cubic V2Ni21B6 (space group Fm-3m); r²SCAN; net magnetization: 0.00 μB per atom